First-principles data

When Cs2IrTe3O12 [C2/m] is calculated with r2SCAN shifted to the HSE06 gap, the long-wavelength limit of the optical refractive index n∞ is 2.18, the high-frequency dielectric constant is 4.75, the real part of the complex refractive index at 589 nm is 2.09, the optical birefringence (λ → ∞) is 0.235, the Δn(589 nm) is 0.276 and the direct absorption onset at α = 1 μm⁻¹ is 1.55 eV.
We ran r2SCAN+rVV10 shifted to the HSE06 gap on C5H4CuNS [C2/c, No. 15] and found that its direct absorption onset at α = 1 μm⁻¹ is 2.82 eV, its calculated excess of the optical onset over the energy gap is 0.03 eV, its direct absorption onset at α = 10 μm⁻¹ is 2.86 eV, its α_direct at λ = 589 nm is 0.00 per μm and its photovoltaic efficiency limit of a 0.5 μm film from direct optical transitions is 6.7 %.